Sc$_{5}$Ni$_{2}$Ir (#140); DFT (r2SCAN); principal component of the electric field gradient at the nickel site: 4.22 ×10²¹ V/m²; asymmetry parameter η of the Ni EFG tensor: 0.57; Ni NQCC (absolute value): 16.5 MHz; highest ν$_{NQR}$(Ni): 8.70 MHz
AgCuSn$_{2}$Se$_{4}$ (#42); r²SCAN+rVV10; principal component of the electric field gradient at the tin site: -3.58 ×10²¹ V/m²; asymmetry parameter η of the Sn EFG tensor: 0.89
C36H36N2Si2 (P-1); r²SCAN+rVV10; principal component of the electric field gradient at the nitrogen site: -10.5 ×10²¹ V/m²; asymmetry parameter η of the N EFG tensor: 0.12; N NQCC (absolute value): 5.17 MHz; highest ν$_{NQR}$(N): 4.03 MHz; principal component of the electric field gradient at the silicon site: 2.59 ×10²¹ V/m²; asymmetry parameter η of the Si EFG tensor: 0.16
TiPdAg (P4/nmm); DFT (r2SCAN); principal component of the electric field gradient at the titanium site: 2.56 ×10²¹ V/m²; asymmetry parameter η of the Ti EFG tensor: 0.00; Ti NQCC (absolute value): 15.3 MHz; highest ν$_{NQR}$(Ti): 3.27 MHz; principal component of the electric field gradient at the palladium site: -9.41 ×10²¹ V/m²; asymmetry parameter η of the Pd EFG tensor: 0.00
BaRh$_{2}$GeAs (#107); DFT (r2SCAN); principal component of the electric field gradient at the germanium site: -1.01 ×10²¹ V/m²; asymmetry parameter η of the Ge EFG tensor: 0.00; Ge NQCC (absolute value): 4.76 MHz; highest ν$_{NQR}$(Ge): 0.794 MHz; principal component of the electric field gradient at the arsenic site: -2.98 ×10²¹ V/m²; asymmetry parameter η of the As EFG tensor: 0.00
Mg$_{2}$ZnMnO$_{4}$ (#121); r²SCAN+U; principal component of the electric field gradient at the magnesium site: 0.33 ×10²¹ V/m²; asymmetry parameter η of the Mg EFG tensor: 0.01; Mg NQCC (absolute value): 1.59 MHz; highest ν$_{NQR}$(Mg): 0.478 MHz; principal component of the electric field gradient at the zinc site: -1.21 ×10²¹ V/m²; asymmetry parameter η of the Zn EFG tensor: 0.00
ScTiGa$_{2}$ (#123); DFT (r2SCAN); principal component of the electric field gradient at the scandium site: 0.31 ×10²¹ V/m²; asymmetry parameter η of the Sc EFG tensor: 0.00; Sc NQCC (absolute value): 1.63 MHz; highest ν$_{NQR}$(Sc): 0.350 MHz; principal component of the electric field gradient at the titanium site: -0.34 ×10²¹ V/m²; asymmetry parameter η of the Ti EFG tensor: 0.00
CsTlRhF$_{6}$ (#149); DFT (r2SCAN); principal component of the electric field gradient at the rhodium site: 0.198 ×10²¹ V/m²; asymmetry parameter η of the Rh EFG tensor: 0.00; principal component of the electric field gradient at the fluorine site: 14.5 ×10²¹ V/m²; asymmetry parameter η of the F EFG tensor: 0.37